compound  space group  case  functional  calculated minimum direct energy gap [eV]
Pb5SO8  P21/c  +1% biaxial strain in the (001) plane  HSEsol+SOC  3.158
rhombohedral In2Ga5P7  R3m  ε_[0001] = +4.5%, uniaxial  DFT (r2SCAN)  0.912